First-principles data

With r2SCAN, we obtain for CaCu3(P2O7)2 (space group P21/c) a hole mass m_h at 10 degrees from [101] of 3.5 m_0 and a hole mass m_h at 5 degrees from [10−1] of 19 m_0. Calculations on Ti10AuSb5 (space group I422) with r2SCAN yield a free-carrier plasma energy without interband screening of 1.90 eV, a smallest eigenvalue of the unscreened plasma frequency tensor of 1.16 eV, a position of the lowest plasmon resonance of 17.45 eV, a −ε_1/ε_2 at 633 nm of 0.04, an α_s (opaque sample) of 47 % and a visible light transmittance of a 10 nm film of 36 %. Calculations on Hf2ZrNi3PdAs4 (space group Pm) with r2SCAN yield an average Bader volume of Hf of 13.5 Å^3, an average Bader volume of Zr of 13.9 Å^3, an average Bader volume of Ni of 13.0 Å^3, an average Bader volume of Pd of 18.0 Å^3 and an average Bader volume of As of 20.7 Å^3. Calculations on Na2MnGa2O6 (space group C2/m) with r2SCAN+U yield a calculated direct band gap of 3.14 eV. With r2SCAN+rVV10, we obtain for C13H11BrO2 (space group P2_1) a modulus of elasticity in shear of 6.2 GPa, a Young modulus of 16.1 GPa, a Poisson's coefficient ν of 0.30, a density of 1.79 g/cm3, a B of 12.5 GPa and a universal anisotropy of 2.9. Calculations on MgZr4S8 (space group C2/m) with r2SCAN yield a hyperbolic bandwidth of 0.93 eV and an average imaginary part of the interband relative permittivity (800–2500 nm) of 0.57. Calculations on Fr2TlYBr6 (space group Fm-3m) with HSE06 yield a calculated band gap of 4.42 eV. Calculations on Fe2Ni6Rh (space group C2/m) with r2SCAN yield a Ni–Ni nearest-neighbor distance of 2.44 angstrom, a Fe–Ni nearest-neighbor distance of 2.45 angstrom and a Ni–Rh nearest-neighbor distance of 2.53 angstrom. Calculations on Na3AsS3 (space group P2_13) with r2SCAN yield a VB1–VB2 splitting of 0.00 eV. Calculations on Al2(SeO3)3 (space group P6_3/m) with r2SCAN shifted to the HSE06 gap yield a direct optical absorption onset E_onset at 1 μm⁻¹ of 6.41 eV, a calculated optical absorption onset relative to E_g of 0.04 eV, a direct optical absorption onset E_onset at 10 μm⁻¹ of 6.48 eV, a coefficient of direct absorption for 589 nm light of 0.00 per μm and a maximum theoretical PV efficiency for a 0.5-micrometer-thick absorber (direct absorption only) of 0.0 %. Calculations on BaRh3Ge6 (space group Cmcm) with r2SCAN yield a volume per atom of 19.4 Å³/atom. Calculations on La6SnAs4 (space group Cmcm) with r2SCAN+rVV10 yield a centroid of the occupied Sn 5p PDOS (E_F = 0) of -1.27 eV, a 4s orbital population per As atom (occupied states) of 1.5, a centroid of the occupied As 4s PDOS (E_F = 0) of -10.28 eV, a 4p orbital population per As atom (occupied states) of 3.8 and a centroid of the occupied As 4p PDOS (E_F = 0) of -2.36 eV.